Relaxed structures from a DFT study of these cases:
- tetrakis(dimethylamido)zirconium adsorbed on a full inhibitor layer of acetylacetone (enol) (bound by Hacac + OH* → C5H7O2* + H2O; 3.0 per nm²) on hydroxylated monoclinic ZrO2(-111), with 4.5 bridging OH per nm²
- the reaction [C5H7O2]* + Zr(NMe2)4 → NMe2* + [C5H7O2]Zr(NMe2)3* (Zr(NMe2)4 = tetrakis(dimethylamido)zirconium) at a full inhibitor layer of acetylacetone (enol) (bound by Hacac + OH* → C5H7O2* + H2O; 3.0 per nm²) on hydroxylated monoclinic ZrO2(-111), with 4.5 bridging OH per nm²
- the reaction O-H* + Zr(NMe2)4 → O-Zr(NMe2)3* + HNMe2 (Zr(NMe2)4 = tetrakis(dimethylamido)zirconium) at a full inhibitor layer of acetylacetone (enol) (bound by Hacac + OH* → C5H7O2* + H2O; 3.0 per nm²) on hydroxylated monoclinic ZrO2(-111), with 4.5 bridging OH per nm²
- the reaction Zr(NMe2)4 → Zr(NMe2)3* + NMe2* (Zr(NMe2)4 = tetrakis(dimethylamido)zirconium) at a full inhibitor layer of acetylacetone (enol) (bound by Hacac + OH* → C5H7O2* + H2O; 3.0 per nm²) on hydroxylated monoclinic ZrO2(-111), with 4.5 bridging OH per nm²
- tetrakis(dimethylamido)zirconium adsorbed on a full inhibitor layer of acetylacetone (enol) (bound by Hacac + OH* → C5H7O2* + H2O; 3.0 per nm²), less one molecule per cell, on hydroxylated monoclinic ZrO2(-111), with 4.5 bridging OH per nm²
- the reaction O-H* + Zr(NMe2)4 → O-Zr(NMe2)3* + HNMe2 (Zr(NMe2)4 = tetrakis(dimethylamido)zirconium) at a full inhibitor layer of acetylacetone (enol) (bound by Hacac + OH* → C5H7O2* + H2O; 3.0 per nm²), less one molecule per cell, on hydroxylated monoclinic ZrO2(-111), with 4.5 bridging OH per nm²
- the reaction Zr(NMe2)4 → Zr(NMe2)3* + NMe2* (Zr(NMe2)4 = tetrakis(dimethylamido)zirconium) at a full inhibitor layer of acetylacetone (enol) (bound by Hacac + OH* → C5H7O2* + H2O; 3.0 per nm²), less one molecule per cell, on hydroxylated monoclinic ZrO2(-111), with 4.5 bridging OH per nm²
- the reaction [C5H7O2]* + Zr(NMe2)4 → NMe2* + [C5H7O2]Zr(NMe2)3* (Zr(NMe2)4 = tetrakis(dimethylamido)zirconium) at a full inhibitor layer of acetylacetone (enol) (bound by Hacac + OH* → C5H7O2* + H2O; 3.0 per nm²), less one molecule per cell, on hydroxylated monoclinic ZrO2(-111), with 4.5 bridging OH per nm²

They can include metastable forms and reference structures, such as a clean host or a free molecule. Learned potentials proposed many of the starting structures, and made any amorphous part.

A slab (C23H54N4O81Zr37), relaxed in r2SCAN+rVV10 with the first 45 atoms held:
199
Lattice="11.9703 0 0 -4.9808 11.1149 0 0 0 30" pbc="T T F"
H 0.136 2.003 6.001
H 6.455 5.707 6.001
H 0.808 9.414 6
H 7.439 2.711 6.131
H 1.79 6.416 6.131
H -3.862 10.115 6.135
O -0.314 2.757 6.399
O 6.005 6.461 6.4
O 0.357 10.167 6.4
O 7.946 3.331 6.665
O 2.297 7.037 6.664
O -3.355 10.739 6.665
O 10.665 0.424 7.316
O 5.014 4.129 7.315
O -0.636 7.834 7.316
O 4.149 0.677 7.63
O 8.146 0.699 7.563
Zr 9.684 2.355 7.648
O -1.501 4.382 7.631
O 2.496 4.404 7.561
Zr 4.033 6.059 7.648
O -3.155 8.109 7.562
O 4.819 8.087 7.63
Zr -1.617 9.764 7.648
Zr 3.741 2.632 8.046
Zr -1.91 6.337 8.046
Zr 4.411 10.042 8.046
Zr 6.226 0.108 8.101
Zr 0.575 3.813 8.1
Zr 6.894 7.518 8.101
O 1.751 2.014 8.175
O 8.07 5.719 8.178
O 2.42 9.424 8.178
Zr 0.501 0.4 8.405
Zr 6.821 4.106 8.405
Zr 1.17 7.811 8.405
O 5.89 2.14 8.743
O 0.24 5.845 8.743
O 6.559 9.55 8.743
O -0.659 2.231 9.026
O 5.661 5.936 9.027
O 0.01 9.641 9.027
O 8.57 3.07 9.241
O 2.919 6.775 9.241
O -2.731 10.48 9.241
O 3.807 3.024 9.978
O -1.836 6.738 9.974
O 4.459 10.416 9.982
O 6.68 0.18 10.315
O 1.032 3.901 10.314
O 7.343 7.606 10.305
O 0.239 0.315 10.544
O 6.559 4.015 10.546
O 0.918 7.738 10.546
Zr 5.557 2.034 10.84
Zr -0.089 5.742 10.846
Zr 6.225 9.444 10.836
O 4.254 0.458 11.02
O -1.404 4.17 11.004
O 4.905 7.879 11.025
Zr -0.284 2.338 11.184
Zr 6.039 6.043 11.168
Zr 0.399 9.749 11.196
Zr 8.632 3.551 11.251
Zr 2.965 7.288 11.297
Zr -2.67 10.974 11.262
O 9.738 1.718 11.43
O 4.091 5.446 11.449
Zr -2.867 7.567 11.548
O -1.54 9.149 11.458
Zr 8.413 0.129 11.575
Zr 2.777 3.872 11.554
O 8.133 5.579 11.828
O 1.8 1.873 11.851
O 2.422 9.283 11.946
O 7.298 1.979 12.089
O 1.652 5.714 12.093
O -3.99 9.406 12.066
O 4.516 2.869 12.421
O -1.107 6.611 12.421
O 5.184 10.297 12.419
O -0.207 2.843 13.19
O 6.129 6.553 13.164
O 0.466 10.316 13.265
O 9.006 3.642 13.418
O 3.319 7.36 13.514
O -2.315 11.065 13.461
O -3.19 7.473 13.637
O 8.095 0.074 13.684
O 2.469 3.779 13.654
Zr 1.553 1.769 13.986
Zr 7.879 5.465 13.96
O 0.231 0.183 14.13
O 6.545 3.902 14.057
Zr 7.731 2.083 14.228
O 0.908 7.598 14.228
Zr 2.119 9.238 14.198
Zr -3.567 9.484 14.224
Zr 2.085 5.771 14.276
Zr 5.235 10.726 14.35
Zr 4.585 3.317 14.354
Zr -1.08 7.023 14.375
O 0.157 5.214 14.745
O 6.472 8.921 14.707
Zr -1.293 3.593 14.833
Zr 5.068 7.331 14.78
O 5.861 1.561 14.896
O 9.761 1.573 14.904
O 4.168 5.264 14.903
O -1.563 9.005 14.885
Zr -0.576 10.98 14.884
O 3.332 1.78 15.092
O -2.323 5.484 15.054
O 3.985 9.22 15.111
O 0.456 2.525 15.612
O 6.863 6.264 15.634
O 0.985 9.94 15.914
O 8.302 3.312 16.021
O -3.279 10.367 16.22
O 2.482 6.537 16.318
H 7.328 6.782 16.296
H 0.658 2.609 16.544
H 0.284 7.376 16.649
H 3.198 10.888 16.639
H -1.415 6.716 16.688
H 11.118 0.575 16.779
H 5.926 4.589 16.757
H 5.966 2.831 16.939
H 2.298 3.773 16.93
O 5.06 7.573 16.958
H 6.31 9.914 17.039
O -1.203 3.725 17.122
C 7.847 3.802 17.106
C -3.847 11.065 17.102
H 0.879 4.78 17.178
O 4.075 0.294 17.251
H 8.792 1.335 17.258
C 6.373 3.768 17.328
C 2.769 5.785 17.308
C -0.594 7.168 17.275
C 6.655 10.903 17.351
C 8.347 0.375 17.531
C 1.89 4.597 17.531
H -3.083 7.919 17.646
H 6.479 1.115 17.679
C 1.846 0.903 17.846
C 3.227 1.045 17.873
H -0.292 6.358 17.955
C 4.93 6.823 17.968
N -1.053 8.335 17.977
H 4.108 2.95 18.115
C 10.074 4.1 18.109
C 8.684 4.296 18.103
Zr 0.456 9.737 18.127
C 3.869 5.936 18.153
H 4.068 10.96 18.169
N 7.08 0.531 18.26
H 6.113 3.889 18.377
H 6.407 11.074 18.399
H 1.279 1.52 18.533
C -2.38 8.129 18.475
H 1.891 4.271 18.57
H 6.95 6.541 18.568
H 3.773 9.064 18.558
C 3.796 2.115 18.745
H 8.224 4.637 19.02
H 3.904 5.297 19.026
C 6.017 6.914 19.002
H -2.752 9.003 19.005
N 1.822 8.502 19.114
H -2.442 7.266 19.163
H 4.666 1.721 19.267
H 7.849 2.193 19.349
H -0.198 4.664 19.307
H 6.185 7.963 19.255
C -1.187 4.228 19.433
C 3.201 8.787 19.443
C 7.337 1.241 19.521
H 3.071 2.485 19.467
H -2.301 10.773 19.735
H -1.054 3.221 19.844
H 5.795 6.351 19.908
H 1.796 6.521 19.872
H 0.224 7.364 19.889
H 3.683 7.905 19.876
C 1.299 7.492 20.024
H 7.977 0.619 20.147
H 6.408 1.409 20.06
N -0.238 10.421 20.055
H -1.758 4.814 20.151
H 3.314 9.587 20.197
C -1.572 10.696 20.536
H 1.631 10.121 21.003
H 3.361 0.522 21.115
H 1.466 7.77 21.074
H -1.919 9.902 21.22
C 0.595 10.347 21.239
H 5.56 0.182 21.805
H 0.235 9.576 21.941

A slab (C21H47N3O81Zr37), relaxed in r2SCAN+rVV10 with the first 45 atoms held:
189
Lattice="11.9703 0 0 -4.9808 11.1149 0 0 0 30" pbc="T T F"
H 0.136 2.003 6.001
H 6.455 5.707 6.001
H 0.808 9.414 6
H 7.439 2.711 6.131
H 1.79 6.416 6.131
H -3.862 10.115 6.135
O -0.314 2.757 6.399
O 6.005 6.461 6.4
O 0.357 10.167 6.4
O 7.946 3.331 6.665
O 2.297 7.037 6.664
O -3.355 10.739 6.665
O 10.665 0.424 7.316
O 5.014 4.129 7.315
O -0.636 7.834 7.316
O 4.149 0.677 7.63
O 8.146 0.699 7.563
Zr 9.684 2.355 7.648
O -1.501 4.382 7.631
O 2.496 4.404 7.561
Zr 4.033 6.059 7.648
O -3.155 8.109 7.562
O 4.819 8.087 7.63
Zr -1.617 9.764 7.648
Zr 3.741 2.632 8.046
Zr -1.91 6.337 8.046
Zr 4.411 10.042 8.046
Zr 6.226 0.108 8.101
Zr 0.575 3.813 8.1
Zr 6.894 7.518 8.101
O 1.751 2.014 8.175
O 8.07 5.719 8.178
O 2.42 9.424 8.178
Zr 0.501 0.4 8.405
Zr 6.821 4.106 8.405
Zr 1.17 7.811 8.405
O 5.89 2.14 8.743
O 0.24 5.845 8.743
O 6.559 9.55 8.743
O -0.659 2.231 9.026
O 5.661 5.936 9.027
O 0.01 9.641 9.027
O 8.57 3.07 9.241
O 2.919 6.775 9.241
O -2.731 10.48 9.241
O 3.804 3.027 9.977
O -1.839 6.727 9.978
O 4.464 10.418 9.98
O 6.679 0.182 10.316
O 1.03 3.9 10.314
O 7.344 7.603 10.306
O 0.241 0.315 10.546
O 6.562 4.019 10.544
O 0.915 7.733 10.544
Zr 5.555 2.038 10.84
Zr -0.085 5.739 10.846
Zr 6.224 9.443 10.838
O 4.252 0.462 11.022
O -1.402 4.171 11.017
O 4.908 7.874 11.027
Zr -0.282 2.338 11.193
Zr 6.043 6.042 11.172
Zr 0.396 9.747 11.19
Zr 8.632 3.555 11.255
Zr 2.966 7.272 11.288
Zr -2.672 10.974 11.257
O 9.739 1.72 11.434
O 4.095 5.444 11.449
O -1.549 9.147 11.439
Zr -2.868 7.565 11.549
Zr 8.417 0.136 11.567
Zr 2.772 3.875 11.56
O 8.132 5.576 11.843
O 1.802 1.874 11.857
O 2.435 9.271 11.922
O 7.303 1.991 12.083
O 1.649 5.713 12.094
O -3.99 9.401 12.07
O 4.516 2.885 12.414
O -1.099 6.624 12.428
O 5.179 10.284 12.417
O -0.214 2.831 13.201
O 6.142 6.566 13.175
O 0.453 10.255 13.244
O 9.01 3.653 13.443
O 3.304 7.348 13.518
O -2.293 11.055 13.453
O -3.184 7.475 13.64
O 8.092 0.071 13.664
O 2.461 3.785 13.66
Zr 1.536 1.768 13.992
Zr 7.876 5.468 13.986
O 0.225 0.177 14.058
O 6.548 3.902 14.073
Zr 2.152 9.206 14.129
Zr 7.724 2.074 14.229
Zr -3.567 9.482 14.222
Zr 4.579 3.325 14.348
Zr 2.078 5.762 14.319
O 0.916 7.572 14.318
Zr 5.239 10.734 14.348
Zr -1.082 7.002 14.377
O 0.123 5.185 14.72
O 5.831 1.528 14.792
Zr 5.078 7.33 14.787
O 6.508 8.935 14.774
Zr -0.611 11.009 14.849
O 9.752 1.554 14.912
Zr -1.304 3.595 14.859
O 4.17 5.284 14.894
O -1.56 8.975 14.956
O 3.322 1.801 15.071
O -2.338 5.512 15.113
O 4 9.212 15.074
O 0.435 2.487 15.635
O 6.834 6.243 15.667
O 1.077 9.919 15.84
O 8.272 3.25 16.041
O -3.154 10.586 16.094
H 7.326 6.718 16.341
O 2.358 6.27 16.418
H 0.689 2.645 16.545
H 11.29 0.592 16.812
H 5.835 4.302 16.754
O 4.89 7.553 16.932
H 3.313 10.88 16.855
C 1.324 0.007 17.127
O 4.288 0.332 17.085
H 6.003 2.554 17.104
H 2.446 3.496 17.052
C 7.806 3.679 17.147
O -1.234 3.783 17.108
H 6.515 9.955 17.098
C 6.338 3.557 17.383
H 0.972 4.425 17.398
C 2.781 5.554 17.381
C 6.852 10.951 17.399
H -1.977 8.834 17.503
H 8.804 1.28 17.618
C 2.019 4.298 17.671
C 8.459 0.258 17.82
Zr 0.932 9.979 17.895
C 2.113 0.754 18.007
C 3.502 0.833 17.985
C 4.845 6.826 17.965
C 10.035 4.143 18.099
C 8.634 4.205 18.137
C 3.891 5.833 18.182
H 0.377 7.061 18.295
H 4.302 10.832 18.311
H 11.594 0.009 18.448
H 6.077 3.762 18.419
N 7.257 0.22 18.632
H 6.886 6.73 18.567
C -1.955 8.858 18.598
H 2.103 3.989 18.714
H 1.618 1.202 18.86
H 3.976 2.706 18.865
N 1.861 8.412 18.937
H -2.906 9.31 18.934
C 5.926 7.052 18.985
H -1.96 7.813 18.96
H 5.212 1.477 19.103
C 4.141 1.644 19.074
H 8.171 4.521 19.062
H 4.015 5.217 19.064
N -0.803 9.578 19.069
H -0.379 5.15 19.167
C 1.027 7.254 19.157
H 6.006 8.121 19.191
H 1.631 6.35 19.31
C -1.185 4.446 19.368
H -0.721 3.522 19.725
H 3.597 9.281 19.734
H 7.654 1.914 19.826
C 7.473 0.831 19.92
H 5.753 6.513 19.916
H 3.694 1.423 20.044
H 0.383 7.352 20.045
C 2.839 8.539 19.991
H -1.829 4.842 20.15
H 3.354 7.586 20.178
H 8.35 0.402 20.427
C -0.75 9.638 20.506
H 6.613 0.688 20.578
H 0.224 10.002 20.849
H -1.516 10.321 20.914
H -0.922 8.661 20.987
H 2.39 8.842 20.956

A slab (C15H30O81Zr36), relaxed in r2SCAN+rVV10 with the first 45 atoms held:
162
Lattice="11.9703 0 0 -4.9808 11.1149 0 0 0 27.5" pbc="T T F"
H 0.136 2.003 6.001
H 6.455 5.707 6.001
H 0.808 9.414 6
H 7.439 2.711 6.131
H 1.79 6.416 6.131
H -3.862 10.115 6.135
O -0.314 2.757 6.399
O 6.005 6.461 6.4
O 0.357 10.167 6.4
O 7.946 3.331 6.665
O 2.297 7.037 6.664
O -3.355 10.739 6.665
O 10.665 0.424 7.316
O 5.014 4.129 7.315
O -0.636 7.834 7.316
O 4.149 0.677 7.63
O 8.146 0.699 7.563
Zr 9.684 2.355 7.648
O -1.501 4.382 7.631
O 2.496 4.404 7.561
Zr 4.033 6.059 7.648
O -3.155 8.109 7.562
O 4.819 8.087 7.63
Zr -1.617 9.764 7.647
Zr 3.741 2.632 8.046
Zr -1.91 6.337 8.046
Zr 4.411 10.042 8.046
Zr 6.226 0.108 8.101
Zr 0.575 3.813 8.1
Zr 6.894 7.518 8.101
O 1.751 2.014 8.175
O 8.07 5.719 8.178
O 2.42 9.424 8.178
Zr 0.501 0.4 8.405
Zr 6.821 4.106 8.405
Zr 1.17 7.811 8.405
O 5.89 2.14 8.743
O 0.24 5.845 8.743
O 6.559 9.55 8.743
O -0.659 2.231 9.026
O 5.661 5.936 9.027
O 0.01 9.641 9.027
O 8.57 3.07 9.241
O 2.919 6.775 9.241
O -2.731 10.48 9.241
O 3.805 3.012 9.981
O -1.85 6.715 9.978
O 4.47 10.434 9.98
O 6.679 0.193 10.314
O 1.027 3.897 10.307
O 7.346 7.597 10.316
O 0.243 0.316 10.542
O 6.564 4.02 10.544
O 0.912 7.725 10.545
Zr 5.565 2.034 10.849
Zr -0.095 5.736 10.84
Zr 6.221 9.448 10.844
O 4.25 0.467 11.039
O -1.408 4.164 11.029
O 4.919 7.874 11.028
Zr -0.274 2.335 11.167
Zr 6.042 6.042 11.187
Zr 0.393 9.746 11.192
Zr 8.622 3.545 11.271
Zr 2.976 7.268 11.259
Zr -2.671 10.964 11.256
O 9.748 1.729 11.436
O 4.092 5.444 11.421
O -1.56 9.136 11.426
Zr 8.422 0.163 11.567
Zr 2.784 3.865 11.554
Zr -2.876 7.561 11.555
O 1.81 1.867 11.852
O 8.108 5.556 11.885
O 2.471 9.283 11.865
O 7.301 1.995 12.102
O 1.659 5.697 12.079
O -3.999 9.409 12.083
O 4.563 2.945 12.427
O -1.13 6.586 12.415
O 5.187 10.302 12.424
O -0.189 2.849 13.178
O 6.1 6.506 13.224
O 0.451 10.212 13.206
O 8.955 3.616 13.501
O 3.354 7.358 13.464
O -2.308 11.052 13.461
O 2.46 3.767 13.645
O -3.201 7.477 13.636
O 8.111 0.063 13.674
Zr 1.546 1.762 13.991
Zr 7.851 5.465 14.032
Zr 2.205 9.169 14.009
O 0.221 0.201 14.122
O 0.896 7.582 14.082
Zr 2.086 5.774 14.241
Zr -3.588 9.47 14.245
Zr 7.721 2.039 14.345
Zr 4.572 3.296 14.378
O 6.59 3.854 14.385
Zr -1.08 7.029 14.352
Zr 5.236 10.726 14.364
O 5.75 1.461 14.658
O 6.464 8.94 14.748
Zr -1.239 3.615 14.788
O 0.19 5.22 14.8
Zr -0.629 11.002 14.845
O 9.793 1.583 14.927
O 4.107 5.267 14.929
Zr 5.03 7.299 14.864
O -1.556 8.956 14.918
O -2.311 5.488 15.044
O 3.299 1.802 15.11
O 3.982 9.199 15.125
O 0.498 2.545 15.691
O 6.838 6.339 15.664
O 1.102 9.902 15.661
O 2.48 6.822 16.13
O -3.134 10.519 16.131
H 1.02 3.028 16.336
O 7.835 2.317 16.51
H 1.417 10.121 16.538
H 6.929 6.216 16.61
H 11.399 0.626 16.828
O -1.652 3.755 16.905
H 0.07 7.996 16.87
O 4.325 0.166 17.071
H 0.17 6.239 17.146
O 4.982 7.498 17.1
H 6.532 9.981 17.129
C 2.03 7.292 17.222
C -3.595 11.059 17.183
H 3.115 10.774 17.401
C 6.902 10.963 17.437
C 0.552 7.211 17.471
C 8.253 1.756 17.566
H 6.544 0.477 17.708
C 7.603 0.463 17.967
C 3.611 0.707 17.968
C 10.266 3.166 18.02
C 2.215 0.63 18.074
C 4.283 7.907 18.068
C 2.879 7.872 18.165
C 9.298 2.223 18.377
H 11.628 0.04 18.478
H 0.297 7.387 18.516
H 5.016 2.198 18.567
H 0.352 3.225 18.562
H 1.753 1.087 18.939
H 7.731 0.244 19.027
C 4.359 1.463 19.037
C -0.611 3.502 19
H 2.438 8.245 19.081
H 6.105 8.37 19.101
H -0.593 4.583 19.158
H 9.431 1.725 19.329
C 5.033 8.461 19.258
H 4.78 9.516 19.398
H 5 0.771 19.59
H 3.692 1.964 19.737
H -0.728 2.996 19.957
H 4.746 7.937 20.172

A slab (C23H54N4O81Zr37), relaxed in r2SCAN+rVV10 with the first 45 atoms held:
199
Lattice="11.9703 0 0 -4.9808 11.1149 0 0 0 30" pbc="T T F"
H 0.136 2.003 6.001
H 6.455 5.707 6.001
H 0.808 9.414 6
H 7.439 2.711 6.131
H 1.79 6.416 6.131
H -3.862 10.115 6.135
O -0.314 2.757 6.399
O 6.005 6.461 6.4
O 0.357 10.167 6.4
O 7.946 3.331 6.665
O 2.297 7.037 6.664
O -3.355 10.739 6.665
O 10.665 0.424 7.316
O 5.014 4.129 7.315
O -0.636 7.834 7.316
O 4.149 0.677 7.63
O 8.146 0.699 7.563
Zr 9.684 2.355 7.648
O -1.501 4.382 7.631
O 2.496 4.404 7.561
Zr 4.033 6.059 7.648
O -3.155 8.109 7.562
O 4.819 8.087 7.63
Zr -1.617 9.764 7.648
Zr 3.741 2.632 8.046
Zr -1.91 6.337 8.046
Zr 4.411 10.042 8.046
Zr 6.226 0.108 8.101
Zr 0.575 3.813 8.1
Zr 6.894 7.518 8.101
O 1.751 2.014 8.175
O 8.07 5.719 8.178
O 2.42 9.424 8.178
Zr 0.501 0.4 8.405
Zr 6.821 4.106 8.405
Zr 1.17 7.811 8.405
O 5.89 2.14 8.743
O 0.24 5.845 8.743
O 6.559 9.55 8.743
O -0.659 2.231 9.026
O 5.661 5.936 9.027
O 0.01 9.641 9.027
O 8.57 3.07 9.241
O 2.919 6.775 9.241
O -2.731 10.48 9.241
O 3.806 3.036 9.984
O -1.852 6.705 9.98
O 4.475 10.438 9.976
O 6.675 0.207 10.32
O 1.037 3.901 10.321
O 7.351 7.586 10.312
O 0.242 0.314 10.547
O 6.573 4.038 10.545
O 0.907 7.718 10.544
Zr -0.08 5.727 10.838
Zr 6.224 9.448 10.84
Zr 5.533 2.061 10.889
O 4.237 0.462 11.008
O -1.41 4.17 11.017
O 4.924 7.872 11.019
Zr -0.264 2.347 11.167
Zr 6.04 6.048 11.197
Zr 2.975 7.278 11.247
Zr 0.389 9.757 11.171
Zr 8.626 3.551 11.26
Zr -2.672 10.959 11.255
O 9.749 1.736 11.435
O -1.562 9.122 11.418
Zr 8.419 0.172 11.549
O 4.108 5.463 11.45
Zr 2.837 3.843 11.613
Zr -2.871 7.551 11.553
O 1.812 1.869 11.849
O 2.456 9.3 11.83
O 8.094 5.56 11.918
O 7.307 2.019 12.104
O 1.677 5.698 12.085
O -4.008 9.377 12.08
O -1.141 6.568 12.42
O 5.17 10.27 12.423
O 4.556 2.917 12.465
O -0.194 2.864 13.172
O 0.449 10.248 13.184
O 6.14 6.574 13.282
O 3.337 7.438 13.429
O -2.318 11.009 13.406
O 8.965 3.657 13.494
O 8.106 0.076 13.65
O 2.461 3.762 13.715
O -3.204 7.462 13.665
O 0.205 0.168 14.042
Zr 1.55 1.733 13.966
Zr 7.862 5.465 14.038
Zr 2.195 9.209 13.975
O 0.883 7.604 14.073
Zr 2.07 5.806 14.204
Zr -3.591 9.465 14.223
Zr 7.701 2.065 14.294
O 6.567 3.913 14.348
Zr -1.083 7.02 14.35
Zr 5.24 10.735 14.353
Zr 4.547 3.317 14.617
O 5.807 1.469 14.744
Zr -1.241 3.616 14.792
O 0.164 5.23 14.763
O 4.086 5.433 14.774
Zr 4.975 7.336 14.826
Zr -0.643 10.988 14.828
O 9.801 1.565 14.884
O 6.508 8.902 14.861
O -1.557 8.958 14.914
O 3.29 1.694 15.036
O -2.345 5.502 15.102
O 3.981 9.221 15.107
O 0.48 2.496 15.637
O 1.112 9.913 15.625
H 6.088 5.2 16.016
O -3.062 10.682 16.006
O 6.59 6.042 16.076
O 2.474 6.871 16.126
H 2.563 3.891 16.277
O 8.145 2.769 16.355
H 0.928 2.916 16.375
H 1.335 10.095 16.538
H 11.461 0.675 16.685
N 4.598 3.59 16.741
H -0.07 8.047 16.778
H -3.1 7.089 16.922
H 7.939 0.039 17.033
O -1.288 3.879 16.972
C 1.46 0.037 17.1
C 3.244 3.881 17.137
H 0.155 6.29 17.066
C 1.937 7.483 17.093
H 6.642 10.052 17.092
O -0.583 11.09 17.112
H -2.707 8.796 17.175
H 6.531 1.071 17.302
O 4.87 7.645 17.264
C 6.98 11.062 17.337
C 8.432 2.056 17.371
C 0.478 7.293 17.363
C 7.551 0.875 17.633
H 6.487 3.559 17.625
H 3.15 4.872 17.604
C -2.913 7.855 17.69
H 2.847 3.128 17.84
C 5.43 3.607 17.881
C 2.685 8.34 17.912
C -1.393 3.145 17.995
C 4.073 8.394 17.957
C 3.693 0.326 18.097
C 2.302 0.527 18.092
C 9.519 2.262 18.223
H -1.991 7.559 18.205
Zr 6.623 6.44 18.331
H 11.701 0.183 18.367
H 0.239 7.467 18.413
H 0.614 2.719 18.538
H 5.245 4.519 18.501
H 4.541 10.376 18.548
H 5.224 2.799 18.609
N 7.951 7.943 18.625
H 7.573 0.563 18.678
H 2.148 8.915 18.657
C 4.678 9.361 18.932
H 1.848 0.852 19.018
C -0.257 3.215 18.979
H -2.205 5.737 18.955
H 9.568 1.647 19.113
H 0.018 4.257 19.145
H 3.423 6.067 19.127
H 5.74 9.18 19.056
H 5.413 0.736 19.326
C 4.385 0.399 19.436
N 7.806 5.089 19.428
H -3.385 9.748 19.5
C 9.191 5.318 19.781
C -3.696 8.738 19.786
H -0.483 2.734 19.931
N 5.303 6.52 19.947
H 4.177 9.305 19.901
H -0.576 10.501 19.855
H 3.855 1.04 20.141
H 7.659 3.071 20.071
H 9.677 4.377 20.063
C 3.901 6.217 20.093
H 6.187 4.036 20.291
C 7.275 4.073 20.319
H -2.866 8.294 20.359
H 7.416 8.823 20.455
H 3.354 7.02 20.613
H 3.757 5.298 20.687
H -2.677 5.989 20.654
H 6.974 6.76 21.214
C 5.885 6.721 21.261
H 7.565 4.276 21.361
H 5.531 7.663 21.711
H 5.609 5.911 21.952
